Relaxed structures from a DFT study of C on O's site in ZnO (P63mc)

They can include metastable forms and reference structures, such as a clean host or a free molecule. Learned potentials proposed many of the starting structures, and made any amorphous part.

A periodic cell (CO69Zn70, charge +2), relaxed in HSE06:
140
Lattice="0 11.2078 -5.2115 8.0885 -8.4059 -5.2115 -8.0885 -8.4059 -5.2115" pbc="T T T"
O 0 -9.333 -13.677
O -0.382 -3.947 -13.727
Zn 3.235 -1.883 -13.075
Zn 0.008 -7.492 -12.997
Zn 1.688 -4.727 -13
Zn -3.256 -1.839 -12.967
Zn -0.021 -1.717 -12.987
Zn -1.998 -4.867 -12.861
O 0.125 -12.983 -11.178
O -1.597 -10.306 -11.072
O 1.648 -10.214 -11.063
O 3.221 -7.428 -11.075
O 1.569 -4.661 -11.085
O -0.021 -1.901 -11.072
O 3.208 -1.884 -11.097
O -1.609 0.904 -11.058
O 1.611 0.914 -11.051
O -4.863 0.984 -11.054
O -3.235 -7.515 -11.026
O 0.009 -7.474 -11.036
O -1.682 -4.699 -10.971
O -3.243 -1.843 -11.005
O 4.843 0.94 -11.046
Zn -1.548 -12.185 -10.473
Zn 4.818 -0.964 -10.452
Zn -6.444 1.977 -10.495
Zn 1.698 -12.054 -10.447
Zn 0.001 -9.35 -10.427
Zn -1.622 -6.587 -10.386
Zn 1.604 -6.534 -10.397
Zn -0.052 -3.759 -10.408
Zn -3.29 -3.709 -10.374
Zn 3.2 -3.73 -10.422
Zn 1.608 -0.953 -10.426
Zn -4.866 -0.894 -10.419
Zn -1.621 -0.936 -10.372
Zn -0.007 1.849 -10.406
Zn -3.205 1.853 -10.417
Zn 3.211 1.853 -10.4
Zn 6.448 1.656 -10.28
C -0.51 -15.356 -9.785
O -4.927 4.661 -8.551
O -1.633 -12.179 -8.485
O 1.599 -12.161 -8.468
O -4.768 -6.526 -8.476
O 3.22 -3.767 -8.456
O -6.426 -3.695 -8.48
O 6.443 -3.731 -8.487
O 1.605 -0.952 -8.457
O 4.821 -0.991 -8.478
O -6.511 1.903 -8.52
O -3.217 -9.362 -8.449
O 0.006 -9.368 -8.449
O 3.241 -9.33 -8.441
O -1.578 -6.546 -8.423
O 1.632 -6.547 -8.432
O 4.859 -6.531 -8.446
O -3.226 -3.714 -8.411
O 0.001 -3.741 -8.445
O -4.853 -0.9 -8.449
O -1.615 -0.915 -8.402
O 3.204 1.848 -8.425
O -3.24 1.878 -8.434
O -0.026 1.866 -8.421
O -1.653 4.692 -8.449
O 1.542 4.68 -8.446
O 6.401 1.744 -8.338
O 4.681 4.693 -8.312
Zn -3.269 3.761 -7.866
Zn -4.83 -10.284 -7.824
Zn -1.612 -10.29 -7.825
Zn 1.632 -10.267 -7.816
Zn 4.845 -10.274 -7.819
Zn -3.177 -7.497 -7.833
Zn 0.021 -7.501 -7.809
Zn 3.242 -7.473 -7.798
Zn -4.841 -4.664 -7.83
Zn -1.618 -4.675 -7.813
Zn 1.603 -4.683 -7.802
Zn 4.847 -4.658 -7.816
Zn -0.005 -1.883 -7.809
Zn 3.208 -1.905 -7.826
Zn 6.468 -1.861 -7.84
Zn -6.461 -1.84 -7.826
Zn -3.249 -1.849 -7.809
Zn 4.756 0.824 -7.773
Zn -1.634 0.946 -7.763
Zn 1.58 0.906 -7.818
Zn -4.873 0.956 -7.844
Zn -0.06 3.737 -7.811
Zn 3.08 3.699 -7.765
Zn 1.612 6.55 -7.838
Zn -1.616 6.561 -7.834
Zn -7.264 -6.41 -5.862
O 3.243 -1.88 -5.851
O -3.273 3.772 -5.883
O -1.611 6.582 -5.854
O 1.622 6.577 -5.861
O -3.195 -7.493 -5.849
O 0.001 -7.5 -5.834
O 3.242 -7.482 -5.817
O -4.822 -4.677 -5.842
O -1.596 -4.666 -5.834
O 1.638 -4.682 -5.827
O 4.884 -4.692 -5.835
O -3.238 -1.852 -5.827
O 0.017 -1.87 -5.831
O 1.626 0.928 -5.834
O 3.208 3.731 -5.808
O -0.016 3.754 -5.819
O 0.017 9.426 -5.832
O -1.605 0.959 -5.744
Zn -4.833 -6.601 -5.35
Zn -3.27 1.921 -5.256
Zn -1.653 4.706 -5.257
Zn -1.596 -6.53 -5.218
Zn 1.587 -6.548 -5.21
Zn -3.209 -3.73 -5.221
Zn 0.02 -3.74 -5.209
Zn 3.248 -3.729 -5.214
Zn -1.606 -0.966 -5.243
Zn 4.874 -0.982 -5.212
Zn -4.834 -0.883 -5.211
Zn 1.637 -0.941 -5.222
Zn 0.061 1.899 -5.218
Zn 3.255 1.859 -5.225
Zn 1.61 4.715 -5.236
Zn 0.017 7.499 -5.23
O 6.49 -7.436 -5.047
Zn 4.654 -6.433 -5.04
O -3.247 -3.727 -3.238
O -0.001 -3.705 -3.23
O 3.237 -3.731 -3.239
O -1.614 -0.93 -3.22
O 1.642 -0.926 -3.234
O 0.085 1.868 -3.141
Zn -1.585 0.956 -3.006
Zn 0.014 3.839 -2.728
Zn 0.018 -1.85 -2.61
Zn 1.803 0.886 -2.581

A periodic cell (CO69Zn70, charge +4), relaxed in HSE06:
140
Lattice="0 11.2078 -5.2115 8.0885 -8.4059 -5.2115 -8.0885 -8.4059 -5.2115" pbc="T T T"
O 0.029 -9.332 -13.686
O -0.074 -3.627 -13.544
Zn -0.116 -7.538 -13.002
Zn -3.187 -1.916 -13.035
Zn -1.632 -4.648 -12.927
Zn 1.596 -4.363 -12.894
Zn -0.018 -1.751 -12.916
Zn 3.248 -1.773 -12.945
O -4.675 0.746 -11.248
O 0.016 -13.067 -11.062
O -1.567 -10.26 -11.069
O -3.207 -7.457 -11.059
O 0.027 -7.474 -11.091
O 3.21 -7.475 -11.077
O -3.169 -1.938 -11.06
O 4.87 0.936 -11.064
O 1.617 -10.288 -11.049
O -1.59 -4.697 -10.986
O 1.608 -4.645 -10.993
O 0.02 -1.851 -10.95
O 3.229 -1.833 -10.972
O -1.603 0.928 -11.033
O 1.612 0.911 -11.008
Zn -3.242 1.841 -10.47
Zn -1.602 -12.101 -10.41
Zn 1.612 -12.134 -10.371
Zn 0.031 -9.334 -10.395
Zn -1.584 -6.56 -10.388
Zn 1.612 -6.522 -10.419
Zn -3.218 -3.778 -10.4
Zn 3.244 -3.714 -10.397
Zn -4.767 -1.034 -10.443
Zn -1.62 -0.928 -10.392
Zn 4.862 -0.923 -10.405
Zn 0.002 1.869 -10.416
Zn 3.197 1.861 -10.427
Zn -0.197 -14.777 -10.258
Zn -0.017 -3.717 -10.347
Zn 1.617 -0.922 -10.305
Zn 6.155 2.079 -10.302
C -6.788 2.394 -9.889
O -6.706 2.169 -8.641
O -3.152 -9.298 -8.503
O 1.622 -6.544 -8.461
O -6.47 -3.733 -8.479
O 6.503 -3.732 -8.475
O -4.873 -0.947 -8.483
O -3.274 1.884 -8.491
O 1.626 4.643 -8.464
O 4.88 4.634 -8.474
O -1.638 4.653 -8.456
O -1.622 -12.108 -8.44
O 1.616 -12.128 -8.406
O 0.034 -9.328 -8.436
O 3.234 -9.333 -8.429
O -4.863 -6.567 -8.445
O -1.612 -6.558 -8.429
O 4.853 -6.54 -8.444
O -3.27 -3.777 -8.431
O -0.018 -3.733 -8.365
O 3.255 -3.741 -8.428
O -1.651 -0.933 -8.393
O 4.895 -0.925 -8.437
O 0.003 1.878 -8.429
O 3.245 1.858 -8.446
O 6.468 1.89 -8.442
O 1.608 -0.933 -8.27
O -4.821 4.747 -8.339
Zn -4.602 -10.42 -8.039
Zn 1.632 -4.686 -7.851
Zn -1.618 0.965 -7.866
Zn -1.641 6.518 -7.864
Zn 1.641 6.503 -7.892
Zn -1.565 -10.25 -7.796
Zn 1.626 -10.263 -7.777
Zn 4.848 -10.26 -7.839
Zn -3.226 -7.467 -7.808
Zn 0.016 -7.469 -7.805
Zn 3.231 -7.465 -7.818
Zn -4.887 -4.692 -7.798
Zn -1.647 -4.702 -7.819
Zn 4.886 -4.671 -7.842
Zn -6.449 -1.9 -7.782
Zn -3.256 -1.927 -7.833
Zn -0.057 -1.882 -7.795
Zn 3.298 -1.891 -7.847
Zn 6.477 -1.898 -7.803
Zn -4.639 0.794 -7.752
Zn 4.833 0.927 -7.8
Zn 1.617 0.996 -7.808
Zn -3.23 3.731 -7.787
Zn 3.25 3.739 -7.848
Zn -0.004 3.758 -7.845
Zn -6.487 -9.94 -6.217
O 6.496 -7.441 -5.856
O 1.638 -4.711 -5.874
O 4.912 -4.661 -5.872
O -3.297 -1.879 -5.862
O -1.657 0.98 -5.885
O 3.255 3.734 -5.868
O 0.003 3.774 -5.859
O -1.635 6.538 -5.872
O 1.64 6.566 -5.896
O -3.295 -7.494 -5.833
O -0.007 -7.481 -5.833
O 3.256 -7.491 -5.842
O -4.897 -4.707 -5.824
O -1.682 -4.711 -5.841
O 3.294 -1.887 -5.825
O -3.259 3.73 -5.827
O -0.029 -1.885 -5.664
O 1.615 0.95 -5.748
Zn 1.66 -0.956 -5.631
Zn -0.016 -3.895 -5.317
Zn 3.259 -3.794 -5.293
Zn -1.75 -0.862 -5.315
Zn 4.924 -0.911 -5.258
Zn -0.061 1.917 -5.267
O -6.562 -7.65 -5.158
Zn -1.632 -6.584 -5.22
Zn 1.623 -6.576 -5.227
Zn 4.812 -6.488 -5.229
Zn -3.269 -3.735 -5.215
Zn -4.892 -0.94 -5.175
Zn -3.273 1.882 -5.19
Zn 3.298 1.896 -5.238
Zn -1.649 4.633 -5.232
Zn 1.655 4.631 -5.24
Zn -4.714 -6.457 -5.056
Zn 0 7.06 -5.112
Zn -0.069 -1.915 -3.388
O 0.003 -3.804 -3.288
O 3.271 -3.841 -3.321
O -1.655 -0.892 -3.296
O 0 1.858 -3.257
O -3.231 -3.712 -3.237
Zn 1.609 0.882 -3.047
O 1.603 -1.051 -2.881
Zn -1.623 0.951 -2.626
Zn 0.016 3.737 -2.614

A periodic cell (CO69Zn70, charge +5, net moment 1 μB), relaxed in HSE06:
140
Lattice="0 11.2078 -5.2115 8.0885 -8.4059 -5.2115 -8.0885 -8.4059 -5.2115" pbc="T T T"
O -0.014 -9.369 -13.688
O -0.032 -3.737 -13.68
Zn 1.611 -4.646 -13.482
Zn -0.03 -7.497 -13.35
Zn 3.225 -1.829 -13.098
Zn -1.64 -4.672 -13.041
Zn -3.223 -1.868 -12.996
Zn -0.004 -1.871 -13.042
O -0.04 -13.067 -11.084
O -1.621 -10.258 -11.072
O 1.585 -10.337 -11.105
O 0.285 -7.403 -11.102
O -1.612 -4.693 -11.067
O 0.034 -1.922 -11.059
O 3.229 -1.765 -11.101
O -1.581 0.943 -11.05
O 1.612 0.943 -11.06
O 4.824 0.993 -11.09
O -3.158 -7.496 -11.045
O 2.537 -7.455 -11.017
O -3.206 -1.882 -11.028
O -4.821 0.931 -11
C 1.425 -6.82 -10.935
O 1.465 -5.567 -10.627
Zn -6.471 1.861 -10.563
Zn -0.055 -14.914 -10.483
Zn 1.603 -12.206 -10.461
Zn -4.842 -0.97 -10.453
Zn 6.429 1.912 -10.457
Zn -1.612 -12.125 -10.397
Zn 0.013 -9.482 -10.428
Zn -1.65 -6.492 -10.403
Zn -3.265 -3.741 -10.426
Zn -0.18 -3.679 -10.35
Zn 3.601 -3.417 -10.382
Zn -1.605 -0.926 -10.445
Zn 1.586 -0.906 -10.415
Zn 4.887 -0.83 -10.443
Zn -3.192 1.876 -10.434
Zn 0.019 1.872 -10.39
Zn 3.209 1.83 -10.345
Zn 2.781 -5.777 -9.094
O 4.638 -6.477 -8.563
O 1.594 -12.148 -8.481
O 3.216 -9.385 -8.491
O 0.02 -9.318 -8.488
O -1.565 -6.53 -8.463
O 3.18 -3.864 -8.521
O -6.475 -3.762 -8.469
O -3.223 -3.743 -8.45
O 6.447 -3.746 -8.477
O 4.839 -0.956 -8.472
O -1.634 -0.925 -8.469
O -6.488 1.873 -8.51
O 6.447 1.874 -8.463
O -1.611 -12.138 -8.435
O -3.218 -9.334 -8.43
O -4.84 -6.547 -8.44
O -0.036 -3.696 -8.434
O 1.61 -0.961 -8.446
O -4.867 -0.948 -8.443
O 3.24 1.843 -8.403
O -3.243 1.868 -8.404
O 0.02 1.861 -8.432
O -4.841 4.685 -8.447
O -1.604 4.661 -8.426
O 1.627 4.67 -8.421
O 4.846 4.675 -8.41
Zn -4.87 0.919 -8.092
Zn -6.483 -1.906 -7.875
Zn -1.596 0.93 -7.865
Zn -3.224 3.749 -7.869
Zn -4.835 -10.258 -7.778
Zn -1.626 -10.291 -7.809
Zn 1.594 -10.319 -7.805
Zn 4.868 -10.324 -7.843
Zn -3.243 -7.472 -7.817
Zn -4.853 -4.669 -7.845
Zn -1.653 -4.672 -7.774
Zn -3.238 -1.876 -7.848
Zn 6.463 -1.872 -7.835
Zn -0.046 -1.781 -7.782
Zn 3.233 -1.75 -7.763
Zn 1.62 0.924 -7.792
Zn 4.855 0.922 -7.804
Zn 0.021 3.73 -7.815
Zn 3.233 3.723 -7.798
Zn -1.633 6.529 -7.82
Zn 1.624 6.533 -7.796
Zn -0.178 -7.593 -7.709
Zn 4.936 -4.62 -7.699
Zn 3.375 -7.737 -7.606
Zn 1.489 -4.253 -7.511
O 6.413 -7.436 -5.886
O -4.842 -4.66 -5.863
O -3.27 -1.813 -5.858
O -1.549 0.891 -5.869
O -3.193 -7.469 -5.839
O 0.026 -7.452 -5.829
O 3.238 -7.481 -5.759
O -6.477 -7.437 -5.8
O -1.607 -4.656 -5.822
O 4.841 -4.657 -5.799
O 0.011 -1.885 -5.821
O 3.24 -1.892 -5.835
O 1.676 0.882 -5.825
O -3.242 3.747 -5.85
O 0.008 3.699 -5.838
O 3.251 3.698 -5.83
O -1.656 6.544 -5.841
O 1.62 6.517 -5.822
O -0.04 9.35 -5.808
O 1.619 -4.629 -5.7
Zn -4.801 -6.513 -5.276
Zn 0.001 7.447 -5.271
Zn -1.606 -6.512 -5.178
Zn 1.622 -6.526 -5.161
Zn -3.241 -3.715 -5.248
Zn -4.93 -1.072 -5.225
Zn -1.618 -0.972 -5.214
Zn 1.623 -0.959 -5.15
Zn 4.854 -0.946 -5.183
Zn 0.106 1.842 -5.223
Zn 3.277 1.84 -5.208
Zn -2.86 2.008 -5.212
Zn 1.641 4.643 -5.23
Zn -1.516 4.711 -5.233
Zn 4.847 -6.51 -5.139
Zn -0.056 -3.71 -5.093
Zn 3.271 -3.709 -5.092
O -3.231 -3.745 -3.272
O -0.01 -3.726 -3.155
O 3.248 -3.721 -3.156
O -1.645 -0.921 -3.243
O 1.616 -0.927 -3.174
O -0.028 1.867 -3.248
Zn -0.014 -1.856 -2.585
Zn -1.561 0.896 -2.607
Zn 1.625 0.958 -2.6
Zn 0.008 3.742 -2.631

A periodic cell (CO69Zn70, charge +6), relaxed in HSE06:
140
Lattice="0 11.2078 -5.2115 8.0885 -8.4059 -5.2115 -8.0885 -8.4059 -5.2115" pbc="T T T"
O -0.002 -9.378 -13.679
Zn -0.01 -7.543 -12.978
Zn 3.254 -1.839 -12.993
Zn -1.924 -4.895 -12.903
Zn 1.947 -4.903 -12.882
Zn -3.273 -1.869 -12.911
Zn 0 -1.453 -12.872
O 1.556 -10.373 -11.052
O -1.631 -10.261 -11.058
O 3.155 -7.51 -11.053
O -3.208 -7.432 -11.073
O -1.584 -4.685 -11.063
O -4.858 0.994 -11.056
O 4.929 1.013 -11.076
O -0.014 -7.512 -11.027
O 1.603 -4.69 -11.038
O -3.233 -1.862 -10.987
O -0.003 -1.857 -11.026
O 3.243 -1.813 -11.041
O 1.612 0.962 -11.001
O -1.613 0.951 -10.931
C 0.243 -15.14 -10.66
O 0.24 -13.84 -10.662
Zn 1.728 -12.163 -10.367
Zn 0.004 -9.362 -10.373
Zn -1.591 -6.561 -10.358
Zn 1.564 -6.578 -10.357
Zn -3.181 -3.73 -10.38
Zn 0 -3.731 -10.42
Zn 3.173 -3.656 -10.431
Zn -4.837 -0.875 -10.411
Zn 1.635 -0.907 -10.39
Zn 4.872 -0.874 -10.444
Zn -6.501 1.754 -10.396
Zn 6.568 1.795 -10.412
Zn -3.251 1.888 -10.364
Zn 3.272 1.857 -10.447
Zn -1.632 -0.928 -10.343
Zn 0.01 1.866 -10.3
Zn -1.983 -11.859 -10.162
O -6.324 -3.675 -8.599
O 3.242 -9.34 -8.453
O 4.84 -6.518 -8.493
O -0.017 -3.745 -8.466
O 3.146 -3.689 -8.459
O -4.867 -0.952 -8.454
O 4.89 -0.983 -8.468
O 6.495 1.831 -8.467
O 3.294 1.856 -8.473
O 1.622 -12.122 -8.432
O -0.012 -9.366 -8.403
O -3.237 -9.318 -8.439
O -1.627 -6.565 -8.403
O 1.604 -6.563 -8.4
O -4.903 -6.537 -8.433
O 6.527 -3.858 -8.387
O -3.205 -3.765 -8.442
O -1.626 -0.944 -8.378
O 1.621 -0.928 -8.435
O -6.506 1.831 -8.449
O -3.283 1.884 -8.375
O -4.882 4.689 -8.428
O -1.62 4.694 -8.422
O 1.656 4.689 -8.45
O 4.885 4.698 -8.442
O -1.671 -12.09 -8.334
O -0.009 1.887 -8.22
Zn 4.693 -4.638 -8.027
Zn 1.709 0.912 -7.856
Zn 3.219 3.698 -7.857
Zn 0.016 3.84 -7.876
Zn -1.611 6.588 -7.852
Zn 1.642 6.586 -7.887
Zn 4.856 -10.277 -7.847
Zn -4.848 -10.238 -7.817
Zn 1.64 -10.205 -7.77
Zn -3.262 -7.454 -7.789
Zn -0.015 -7.495 -7.761
Zn 3.236 -7.487 -7.835
Zn -4.816 -4.665 -7.83
Zn -1.606 -4.692 -7.804
Zn 1.56 -4.693 -7.835
Zn -6.477 -1.878 -7.815
Zn -3.267 -1.908 -7.841
Zn 0.018 -1.892 -7.842
Zn 6.497 -1.908 -7.826
Zn 3.245 -1.829 -7.83
Zn -4.874 0.86 -7.806
Zn -1.701 0.899 -7.829
Zn 4.868 0.857 -7.826
Zn -3.21 3.767 -7.828
Zn -1.649 -10.145 -7.676
Zn 6.881 -5.347 -6.885
O 5.212 -4.814 -5.998
O -4.852 -4.691 -5.865
O 1.649 -4.707 -5.857
O -3.3 -1.905 -5.869
O 0.053 -1.907 -5.869
O 3.337 3.725 -5.905
O -1.618 6.567 -5.86
O 1.659 6.635 -5.926
O 0.024 9.312 -5.897
O -3.292 -7.47 -5.807
O -0.012 -7.504 -5.77
O 3.285 -7.464 -5.847
O -1.62 -4.693 -5.835
O 3.282 -1.845 -5.848
O 1.667 0.939 -5.827
Zn 0.005 1.852 -5.835
O -3.299 3.767 -5.833
O -1.662 0.911 -5.701
O 0.034 3.8 -5.731
O -6.724 -7.366 -5.559
O 7.212 -7.339 -5.413
Zn -1.628 -1.108 -5.352
Zn 1.86 4.823 -5.395
Zn -3.376 1.894 -5.318
Zn -1.72 4.739 -5.322
Zn 1.607 -6.569 -5.233
Zn -4.81 -6.475 -5.167
Zn -1.636 -6.546 -5.212
Zn -3.222 -3.753 -5.221
Zn -0.009 -3.776 -5.245
Zn 3.052 -3.619 -5.2
Zn -4.9 -0.979 -5.218
Zn 1.621 -0.939 -5.24
Zn 4.854 -0.843 -5.197
Zn 3.285 1.895 -5.216
Zn 0.016 7.448 -5.23
Zn 4.682 -6.437 -5.115
Zn 0.197 3.765 -3.681
Zn -1.64 0.849 -3.432
O 0.02 -3.744 -3.281
O 3.301 -3.712 -3.291
O -1.603 -1.018 -3.338
O -3.25 -3.737 -3.247
O 1.608 -0.898 -3.237
O -0.125 1.975 -2.964
Zn 1.55 0.967 -2.857
Zn 0.009 -1.896 -2.655

A periodic cell (CO69Zn70, charge +5, net moment 1 μB), relaxed in HSE06:
140
Lattice="0 11.2078 -5.2115 8.0885 -8.4059 -5.2115 -8.0885 -8.4059 -5.2115" pbc="T T T"
O -0.001 -9.376 -13.681
Zn -0.008 -7.542 -12.98
Zn 3.254 -1.839 -12.996
Zn -1.887 -4.876 -12.914
Zn 1.918 -4.884 -12.892
Zn -3.269 -1.871 -12.914
Zn 0.003 -1.499 -12.884
O 1.557 -10.373 -11.054
O -1.628 -10.254 -11.059
O 3.153 -7.511 -11.057
O -3.21 -7.431 -11.07
O -1.583 -4.685 -11.061
O -4.858 0.995 -11.06
O 4.928 1.014 -11.077
O -0.014 -7.509 -11.029
O 1.603 -4.689 -11.038
O -3.233 -1.861 -10.987
O -0.002 -1.859 -11.025
O 3.244 -1.811 -11.044
O 1.611 0.961 -11.002
O -1.612 0.954 -10.931
C 0.244 -15.142 -10.651
O 0.24 -13.842 -10.646
Zn 1.724 -12.164 -10.37
Zn 0.006 -9.359 -10.374
Zn -1.592 -6.559 -10.361
Zn 1.566 -6.575 -10.36
Zn -3.181 -3.731 -10.384
Zn 0 -3.731 -10.418
Zn 3.173 -3.656 -10.435
Zn -4.837 -0.874 -10.414
Zn 1.634 -0.907 -10.392
Zn 4.871 -0.873 -10.443
Zn -6.501 1.754 -10.4
Zn 6.567 1.797 -10.411
Zn -3.25 1.889 -10.367
Zn 3.271 1.857 -10.446
Zn -1.63 -0.927 -10.348
Zn 0.012 1.867 -10.298
Zn -1.984 -11.851 -10.158
O -6.322 -3.673 -8.6
O 3.238 -9.345 -8.455
O 4.829 -6.52 -8.499
O -0.016 -3.745 -8.463
O 3.145 -3.687 -8.463
O 4.89 -0.977 -8.468
O -4.867 -0.948 -8.456
O -6.508 1.836 -8.454
O 6.497 1.833 -8.465
O 3.292 1.855 -8.472
O 1.621 -12.126 -8.433
O -0.01 -9.364 -8.404
O -3.233 -9.32 -8.439
O -1.627 -6.565 -8.404
O 1.602 -6.563 -8.403
O -4.901 -6.539 -8.431
O 6.523 -3.852 -8.389
O -3.204 -3.764 -8.443
O -1.625 -0.944 -8.381
O 1.622 -0.928 -8.436
O -3.282 1.884 -8.379
O -4.884 4.69 -8.432
O -1.62 4.692 -8.424
O 1.657 4.687 -8.448
O 4.89 4.695 -8.442
O -1.665 -12.092 -8.33
O -0.008 1.886 -8.224
Zn 4.692 -4.641 -8.026
Zn 1.707 0.912 -7.853
Zn 3.227 3.699 -7.856
Zn 0.017 3.838 -7.87
Zn -1.61 6.586 -7.854
Zn 1.647 6.587 -7.893
Zn 4.855 -10.277 -7.847
Zn -4.845 -10.244 -7.822
Zn 1.636 -10.214 -7.77
Zn -3.261 -7.457 -7.791
Zn -0.015 -7.494 -7.762
Zn 3.231 -7.491 -7.835
Zn -4.817 -4.665 -7.833
Zn -1.605 -4.692 -7.805
Zn 1.563 -4.693 -7.834
Zn -6.477 -1.877 -7.817
Zn -3.267 -1.906 -7.843
Zn 0.018 -1.891 -7.842
Zn 6.496 -1.905 -7.826
Zn 3.247 -1.829 -7.829
Zn -4.877 0.867 -7.81
Zn -1.7 0.9 -7.827
Zn 4.87 0.865 -7.824
Zn -3.214 3.766 -7.83
Zn -1.642 -10.152 -7.677
Zn 6.884 -5.325 -6.874
O 5.191 -4.801 -5.992
O -4.851 -4.689 -5.867
O 1.654 -4.706 -5.857
O -3.299 -1.904 -5.871
O 0.05 -1.905 -5.869
O 3.336 3.725 -5.903
O -1.619 6.569 -5.863
O 1.659 6.638 -5.93
O 0.023 9.312 -5.899
O -3.29 -7.468 -5.809
O -0.012 -7.503 -5.771
O 3.282 -7.467 -5.848
O -1.617 -4.691 -5.835
O 3.283 -1.851 -5.848
O 1.666 0.934 -5.826
Zn 0.005 1.85 -5.821
O -3.299 3.768 -5.838
O -1.664 0.911 -5.705
O 0.033 3.801 -5.732
O -6.722 -7.366 -5.57
O 7.216 -7.343 -5.395
Zn 1.855 4.823 -5.398
Zn -1.629 -1.101 -5.349
Zn -3.377 1.894 -5.319
Zn -1.722 4.741 -5.318
Zn 1.609 -6.567 -5.231
Zn -4.81 -6.474 -5.17
Zn -1.635 -6.545 -5.212
Zn -3.221 -3.752 -5.223
Zn -0.001 -3.774 -5.247
Zn 3.096 -3.644 -5.217
Zn -4.9 -0.979 -5.22
Zn 1.625 -0.946 -5.238
Zn 4.852 -0.844 -5.197
Zn 3.281 1.895 -5.214
Zn 0.016 7.448 -5.232
Zn 4.685 -6.442 -5.117
Zn 0.195 3.766 -3.679
Zn -1.644 0.854 -3.415
O -3.248 -3.737 -3.25
O 0.02 -3.744 -3.282
O 3.305 -3.715 -3.295
O -1.604 -1.016 -3.335
O 1.61 -0.9 -3.236
O -0.126 1.977 -2.955
Zn 1.549 0.966 -2.849
Zn 0.01 -1.896 -2.657

A periodic cell (CO69Zn70, charge +6), relaxed in HSE06:
140
Lattice="0 11.2078 -5.2115 8.0885 -8.4059 -5.2115 -8.0885 -8.4059 -5.2115" pbc="T T T"
O -0.031 -9.366 -13.678
O -0.033 -3.746 -13.659
Zn 1.59 -4.67 -13.372
Zn -0.031 -7.497 -13.314
Zn 3.216 -1.828 -13.114
Zn -1.657 -4.662 -13.032
Zn -3.239 -1.887 -13.009
Zn -0.001 -1.873 -13.038
O -0.041 -13.06 -11.082
O -1.625 -10.259 -11.058
O 1.582 -10.293 -11.103
O -3.183 -7.525 -11.063
O -1.672 -4.68 -11.065
O 0.037 -1.94 -11.059
O 3.263 -1.672 -11.122
O -1.58 0.923 -11.052
O 1.61 0.954 -11.058
O 4.841 1.06 -11.11
O 0.149 -7.352 -11.046
O -3.222 -1.888 -11.044
O -4.834 0.926 -10.952
C 1.222 -6.699 -10.776
O 1.277 -5.419 -10.768
Zn 1.591 -12.18 -10.459
O 2.31 -7.319 -10.465
Zn -4.861 -1.007 -10.482
Zn -1.608 -0.957 -10.455
Zn 4.916 -0.737 -10.455
Zn -6.492 1.879 -10.55
Zn -3.172 1.884 -10.46
Zn -0.043 -14.899 -10.448
Zn -1.619 -12.13 -10.397
Zn 0.001 -9.457 -10.413
Zn -1.732 -6.471 -10.397
Zn -3.296 -3.736 -10.413
Zn -0.165 -3.727 -10.384
Zn 1.572 -0.9 -10.435
Zn 0.013 1.861 -10.39
Zn 3.2 1.87 -10.384
Zn 6.454 1.938 -10.448
Zn 3.722 -3.207 -10.273
Zn 3.23 -5.678 -9.802
O 4.744 -6.499 -8.596
O 3.193 -4.068 -8.624
O 1.589 -12.134 -8.481
O 3.237 -9.398 -8.475
O 0 -9.339 -8.473
O -1.62 -6.532 -8.46
O -6.495 -3.757 -8.467
O 6.419 -3.754 -8.475
O -0.033 -3.728 -8.452
O -4.874 -0.972 -8.458
O 1.607 -0.978 -8.463
O 4.845 -0.952 -8.49
O -1.635 -0.948 -8.48
O -6.478 1.853 -8.469
O 6.458 1.882 -8.463
O 1.611 4.657 -8.46
O -1.622 -12.166 -8.438
O -3.229 -9.338 -8.395
O -4.865 -6.535 -8.45
O -3.24 -3.75 -8.439
O 3.245 1.846 -8.441
O -3.212 1.868 -8.415
O 0.028 1.861 -8.441
O -1.642 4.642 -8.38
O -4.866 4.671 -8.408
O 4.824 4.66 -8.427
Zn -4.833 0.901 -8.303
Zn 4.895 -10.352 -7.856
Zn -6.496 -1.902 -7.872
Zn -1.578 0.904 -7.891
Zn -4.846 -10.275 -7.753
Zn -1.643 -10.336 -7.807
Zn 1.597 -10.303 -7.797
Zn -3.296 -7.466 -7.797
Zn -4.871 -4.665 -7.831
Zn -1.655 -4.67 -7.774
Zn -3.241 -1.882 -7.848
Zn 6.454 -1.875 -7.811
Zn -0.051 -1.816 -7.798
Zn 1.624 0.928 -7.83
Zn 4.864 0.951 -7.817
Zn -3.263 3.726 -7.832
Zn 0.009 3.724 -7.83
Zn 3.214 3.719 -7.806
Zn -1.633 6.525 -7.834
Zn 1.611 6.51 -7.808
Zn 3.627 -7.77 -7.65
Zn 4.912 -4.661 -7.685
Zn 3.235 -1.574 -7.682
Zn -0.37 -7.685 -7.65
Zn 1.565 -4.208 -7.614
O 3.23 -7.449 -5.856
O 6.427 -7.417 -5.883
O -3.262 -1.809 -5.858
O -1.393 0.837 -5.91
O 1.747 0.834 -5.867
O -3.219 -7.459 -5.823
O -0.013 -7.456 -5.816
O -6.488 -7.435 -5.8
O -4.859 -4.657 -5.848
O -1.613 -4.672 -5.821
O 1.632 -4.658 -5.805
O 4.836 -4.661 -5.796
O 0.035 -1.917 -5.838
O 3.25 -1.909 -5.815
O -3.381 3.651 -5.762
O -0.028 3.675 -5.837
O 3.22 3.694 -5.839
O 1.588 6.5 -5.834
O -1.675 6.552 -5.842
O -0.039 9.347 -5.815
Zn -3.24 -3.724 -5.262
Zn -0.002 7.461 -5.258
Zn -4.83 -6.509 -5.236
Zn 1.61 -6.535 -5.203
Zn -4.918 -1.116 -5.189
Zn -1.589 -1.005 -5.224
Zn 0.242 1.819 -5.24
Zn 3.293 1.841 -5.212
Zn 1.627 4.635 -5.221
Zn -1.463 4.767 -5.198
Zn -1.638 -6.509 -5.139
Zn 4.839 -6.515 -5.146
Zn -0.029 -3.75 -5.138
Zn 3.249 -3.74 -5.1
Zn 1.619 -0.984 -5.134
Zn 4.858 -0.954 -5.145
Zn -2.452 2.08 -5.123
O -3.23 -3.76 -3.285
O -1.625 -0.936 -3.254
O -0.01 1.875 -3.28
O -0.01 -3.75 -3.189
O 3.229 -3.728 -3.161
O 1.617 -0.932 -3.164
Zn -0.003 -1.89 -2.595
Zn -1.482 0.86 -2.585
Zn 1.628 0.951 -2.587
Zn -0.002 3.737 -2.619
